First-principles data

| compound | symmetry | system | method | remark | result |
|---|---|---|---|---|---|
| alpha-Al₂O₃ | R-3c, rhombohedral | chromium replacing aluminum, minimum-energy configuration at every charge state | DD-r2SCAN | not checked against measurements | relaxation volume (charge 0) 3.3 Å³ |
| diamond cubic Si | Fd-3m | vacancy of Si, in its lowest form at each charge | r2SCAN meta-GGA | the spin is unsure | relaxation volume (charge -1, Fermi level at the valence band top) -20.5 Å³; relaxation volume (charge -1, Fermi level at the conduction band bottom) -17.7 Å³; slope of the formation energy with tensile biaxial strain in the (001) plane (charge -1, Fermi level at the valence band top, minimum over orientations) 77 meV/%; slope of the formation energy with tensile biaxial strain in the (001) plane (charge -1, Fermi level at the valence band top, maximum over orientations) 316 meV/%; slope of the formation energy with tensile strain under uniaxial stress along [110] (charge -1, Fermi level at the valence band top, minimum over orientations) 36 meV/%; slope of the formation energy with tensile strain under uniaxial stress along [110] (charge -1, Fermi level at the valence band top, maximum over orientations) 224 meV/% |
| B3 AlAs | - | complex of interstitial hydrogen and oxygen replacing arsenic, minimum-energy configuration at every charge state | DD-r2SCAN | not checked against measurements | relaxation volume (charge 0) -21.5 Å³; slope of the formation energy with tensile biaxial strain in the (001) plane (charge 0, minimum over orientations) 68 meV/%; slope of the formation energy with tensile biaxial strain in the (001) plane (charge 0, maximum over orientations) 193 meV/%; slope of the formation energy with tensile strain under uniaxial stress along [110] (charge 0, minimum over orientations) -27 meV/%; slope of the formation energy with tensile strain under uniaxial stress along [110] (charge 0, maximum over orientations) 111 meV/% |
| 3C-SiC | F-43m | Be on Si's site, in its lowest form at each charge | DD-r2SCAN | the spin is unsure; not checked against measurements | relaxation volume (charge 0) 0.3 Å³; slope of the formation energy with tensile biaxial strain in the (001) plane (charge 0, minimum over orientations) -35 meV/%; slope of the formation energy with tensile biaxial strain in the (001) plane (charge 0, maximum over orientations) 9 meV/%; slope of the formation energy with tensile strain under uniaxial stress along [110] (charge 0, minimum over orientations) -33 meV/%; slope of the formation energy with tensile strain under uniaxial stress along [110] (charge 0, maximum over orientations) 5 meV/% |
| hexagonal La₂O₃ | - | iron replacing lanthanum, minimum-energy configuration at every charge state | DD-r2SCAN | not checked against measurements | relaxation volume (charge +1, Fermi level at the valence band top) -2.4 Å³; relaxation volume (charge +1, Fermi level at the conduction band bottom) -1.9 Å³ |
| HfSi | Pnma | Si on Hf's site | r2SCAN meta-GGA | - | relaxation volume (192-site supercell) 1.2 Å³; distance from the defect atom to the nearest Si atom 2.33 Å; displacement of the Si defect atom from the center of its site 0.60 Å; Bader charge of the Si defect atom -0.17 e |
| α-Ge | - | complex of substitutional phosphorus and substitutional phosphorus, minimum-energy configuration at every charge state | HSE06 hybrid DFT | the pair may not be bound | relaxation volume (charge +1, Fermi level at the valence band top) -4.1 Å³; relaxation volume (charge +1, Fermi level at the conduction band bottom) 4.0 Å³; slope of the formation energy with tensile biaxial strain in the (001) plane (charge +1, Fermi level at the valence band top) 24 meV/%; slope of the formation energy with tensile strain under uniaxial stress along [110] (charge +1, Fermi level at the valence band top, minimum over orientations) -24 meV/%; slope of the formation energy with tensile strain under uniaxial stress along [110] (charge +1, Fermi level at the valence band top, maximum over orientations) 48 meV/% |
| diamond (C) | - | complex of a vacancy and substitutional tin, at the global minimum of its migration energy profile | DFT (PBEsol) | depends on the cell's size; the same calculation in r2SCAN missed its lab check | relaxation volume (charge -2, Fermi level at the valence band top) 11.2 Å³; relaxation volume (charge -2, Fermi level at the conduction band bottom) 9.6 Å³ |
| beta-Si₃N₄ | - | complex of interstitial oxygen and magnesium replacing silicon, minimum-energy configuration at every charge state | r2SCAN meta-GGA | not checked against measurements | relaxation volume (charge -2, Fermi level at the valence band top) 11.2 Å³; relaxation volume (charge -2, Fermi level at the conduction band bottom) 6.6 Å³; slope of the formation energy with tensile biaxial strain in the (001) plane (charge -2, Fermi level at the valence band top) -169 meV/%; slope of the formation energy with tensile strain under uniaxial stress along [100] (charge -2, Fermi level at the valence band top, minimum over orientations) -133 meV/%; slope of the formation energy with tensile strain under uniaxial stress along [100] (charge -2, Fermi level at the valence band top, maximum over orientations) 30 meV/% |
| tetragonal rutile SnO₂ | - | complex of a vacancy on the oxygen sublattice and chlorine replacing oxygen, at the global minimum of its migration energy profile | r2SCAN meta-GGA | a rival form or path lies close; not checked against measurements | relaxation volume (charge +3, Fermi level at the valence band top) 11.5 Å³; relaxation volume (charge +3, Fermi level at the conduction band bottom) 37.2 Å³ |
| AlOs | Pm-3m, cubic | interstitial boron, ground-state configuration, B adjacent to 2 Al and 4 Os | r2SCAN meta-GGA | rough, from a coarse k-mesh | relaxation volume 9.5 Å³ |
| β-Ga₂O₃ | - | oxygen interstitial, minimum-energy configuration at every charge state | r2SCAN meta-GGA | not checked against measurements | relaxation volume (charge +1, Fermi level at the valence band top) 9.0 Å³; relaxation volume (charge +1, Fermi level at the conduction band bottom) 16.2 Å³ |
| hafnon (HfSiO₄) | - | titanium replacing hafnium, minimum-energy configuration at every charge state | HSE06 hybrid DFT | not checked against measurements | relaxation volume (charge 0) -6.9 Å³; slope of the formation energy with tensile biaxial strain in the (001) plane (charge 0) 151 meV/%; slope of the formation energy with tensile strain under uniaxial stress along [100] (charge 0) 72 meV/% |
| C54 TiSi2 | Fddd | Ga on Si's site | r2SCAN meta-GGA | not checked against measurements | relaxation volume 3.6 Å³; slope of the formation energy with tensile biaxial strain in the (001) plane -48 meV/%; slope of the formation energy with tensile strain under uniaxial stress along [100] -23 meV/% |
| body-centered cubic Nb | - | substitutional manganese | RPBE | the same calculation in PBEsol missed its lab check | relaxation volume -7.6 Å³; slope of the formation energy with tensile biaxial strain in the (110) plane 41 meV/%; slope of the formation energy with tensile strain under uniaxial stress along [100] 23 meV/% |
| hexagonal GaN | - | ruthenium replacing gallium, minimum-energy configuration at every charge state | HSE06 hybrid DFT | the spin is unsure; not checked against measurements | relaxation volume (charge -1, Fermi level at the valence band top) 7.1 Å³; relaxation volume (charge -1, Fermi level at the conduction band bottom) 1.0 Å³; slope of the formation energy with tensile biaxial strain in the (001) plane (charge -1, Fermi level at the valence band top) -103 meV/%; slope of the formation energy with tensile strain under uniaxial stress along [100] (charge -1, Fermi level at the valence band top, minimum over orientations) -40 meV/%; slope of the formation energy with tensile strain under uniaxial stress along [100] (charge -1, Fermi level at the valence band top, maximum over orientations) -25 meV/% |
| wurtzite AlN | P63mc | Sb on N's site, in its lowest form at each charge | r2SCAN meta-GGA | not checked against measurements | relaxation volume (charge +1, Fermi level at the valence band top) 22.9 Å³; relaxation volume (charge +1, Fermi level at the conduction band bottom) 29.6 Å³; slope of the formation energy with tensile biaxial strain in the (001) plane (charge +1, Fermi level at the valence band top) -465 meV/%; slope of the formation energy with tensile strain under uniaxial stress along [100] (charge +1, Fermi level at the valence band top) -166 meV/% |
| TaSi₂ | P6₂22, hexagonal | off-center H on Si's site | r2SCAN meta-GGA | another form has nearly the same energy | relaxation volume (243-site supercell) -0.6 Å³; distance from the defect atom to the nearest Si atom 1.69 Å; displacement of the H defect atom from the center of its site 1.04 Å; Bader charge of the H defect atom -0.57 e |
| HfO2 | Pca21 | N on O's site next to interstitial H, in its lowest form at each charge | HSE06 hybrid DFT | not checked against measurements | relaxation volume (charge -2, Fermi level at the valence band top) 6.3 Å³; relaxation volume (charge -2, Fermi level at the conduction band bottom) 3.5 Å³; slope of the formation energy with tensile biaxial strain in the (001) plane (charge -2, Fermi level at the valence band top) -68 meV/%; slope of the formation energy with tensile strain under uniaxial stress along [100] (charge -2, Fermi level at the valence band top) 36 meV/% |
| CuAu-I ordered In₀.₅Ga₀.₅As | - | complex of interstitial hydrogen and a vacancy on the gallium sublattice, alloy with ordered site occupancies, energetically preferred defect structure taken separately for each charge | HSE06 hybrid DFT | not checked against measurements | relaxation volume (charge 0) -0.9 Å³; slope of the formation energy with tensile biaxial strain in the (001) plane (charge 0) -35 meV/%; slope of the formation energy with tensile strain under uniaxial stress along [100] of the tetragonal cell (charge 0, minimum over orientations) -31 meV/%; slope of the formation energy with tensile strain under uniaxial stress along [100] of the tetragonal cell (charge 0, maximum over orientations) -4 meV/% |
| Mo₃Si | Pm-3n, cubic | platinum replacing silicon | r2SCAN meta-GGA | - | relaxation volume (216-site supercell) 4.3 Å³; distance from the defect atom to the nearest Mo atom 2.77 Å; Bader charge of the Pt defect atom -1.43 e |
| anatase TiO₂ | I4₁/amd, tetragonal | vacancy on the oxygen sublattice, minimum-energy configuration at every charge state | HSE06 hybrid DFT | not checked against measurements | relaxation volume (charge +2, Fermi level at the valence band top) 9.8 Å³; relaxation volume (charge +2, Fermi level at the conduction band bottom) 9.4 Å³; slope of the formation energy with tensile biaxial strain in the (001) plane (charge +2, Fermi level at the valence band top) -59 meV/%; slope of the formation energy with tensile strain under uniaxial stress along [100] (charge +2, Fermi level at the valence band top, minimum over orientations) -108 meV/%; slope of the formation energy with tensile strain under uniaxial stress along [100] (charge +2, Fermi level at the valence band top, maximum over orientations) 61 meV/% |
| MgO | Fm-3m, cubic | complex of a vacancy on the magnesium sublattice and indium replacing magnesium, at the global minimum of its migration energy profile | HSE06 hybrid DFT | a rival form or path lies close; not checked against measurements | relaxation volume (charge -1, Fermi level at the valence band top) 8.5 Å³; relaxation volume (charge -1, Fermi level at the conduction band bottom) -1.8 Å³ |
| ZB InP | - | interstitial hydrogen, minimum-energy configuration at every charge state | r2SCAN meta-GGA | - | relaxation volume (charge +1, Fermi level at the valence band top) 14.1 Å³; relaxation volume (charge +1, Fermi level at the conduction band bottom) 27.8 Å³; slope of the formation energy with tensile biaxial strain in the (001) plane (charge +1, Fermi level at the valence band top) -55 meV/%; slope of the formation energy with tensile strain under uniaxial stress along [110] (charge +1, Fermi level at the valence band top, minimum over orientations) -37 meV/%; slope of the formation energy with tensile strain under uniaxial stress along [110] (charge +1, Fermi level at the valence band top, maximum over orientations) -18 meV/% |
| wurtzite BeO | P63mc | Li on Be's site, in its lowest form at each charge | HSE06 hybrid DFT | not checked against measurements | relaxation volume (charge -1, Fermi level at the valence band top) 5.2 Å³; relaxation volume (charge -1, Fermi level at the conduction band bottom) -2.8 Å³; slope of the formation energy with tensile biaxial strain in the (001) plane (charge -1, Fermi level at the valence band top) -187 meV/%; slope of the formation energy with tensile strain under uniaxial stress along [100] (charge -1, Fermi level at the valence band top) -70 meV/% |
| WC | P-6m2, hexagonal | O trapped at a vacancy of W, O environment: 5 W + 1 C, off-lattice host C | r2SCAN meta-GGA | rough, from a coarse k-mesh | relaxation volume -0.9 Å³ |
| Ir | Fm-3m, cubic | substitutional sulfur | r2SCAN meta-GGA | - | relaxation volume (216-site supercell) 2.6 Å³; distance from the defect atom to the nearest Ir atom 2.34 Å; displacement of the S defect atom from the center of its site 0.62 Å; Bader charge of the S defect atom -0.18 e |
| Al₃Pt₂ | P-3m1, trigonal | antisite platinum on the aluminum sublattice, Al (1a) site | r2SCAN meta-GGA | - | relaxation volume (180-site supercell) 4.2 Å³; distance from the defect atom to the nearest Pt atom 2.65 Å; displacement of the Pt defect atom from the center of its site 0.44 Å; Bader charge of the Pt defect atom -0.88 e |
| ZnGaInO₄ | P2/m, monoclinic | complex of an oxygen interstitial and hafnium replacing indium, cation-ordered structure, lowest-energy configuration for each charge state | r2SCAN meta-GGA | not checked against measurements | relaxation volume (charge -1, Fermi level at the valence band top) 2.5 Å³; relaxation volume (charge -1, Fermi level at the conduction band bottom) -0.6 Å³; slope of the formation energy with tensile biaxial strain in the (001) plane (charge -1, Fermi level at the valence band top) -162 meV/%; slope of the formation energy with tensile strain under uniaxial stress along [100] (charge -1, Fermi level at the valence band top) -13 meV/% |
| MnP-type NiSi | Pnma, orthorhombic | complex of a vacancy on the nickel sublattice and molybdenum replacing nickel, at the global minimum of its migration energy profile | r2SCAN meta-GGA | a rival form or path lies close; not checked against measurements | relaxation volume 2.9 Å³ |
| c-BN | - | chromium replacing boron, minimum-energy configuration at every charge state | r2SCAN meta-GGA | not checked against measurements | relaxation volume (charge 0) 10.4 Å³; slope of the formation energy with tensile biaxial strain in the (001) plane (charge 0, minimum over orientations) -449 meV/%; slope of the formation energy with tensile biaxial strain in the (001) plane (charge 0, maximum over orientations) -377 meV/%; slope of the formation energy with tensile strain under uniaxial stress along [110] (charge 0, minimum over orientations) -289 meV/%; slope of the formation energy with tensile strain under uniaxial stress along [110] (charge 0, maximum over orientations) -162 meV/% |
| alpha-quartz SiO2 | P3221 | interstitial Cr, in the lowest form on its migration path | r2SCAN meta-GGA | not checked against measurements | relaxation volume (charge +2, Fermi level at the valence band top) 4.2 Å³; relaxation volume (charge +2, Fermi level at the conduction band bottom) 34.0 Å³ |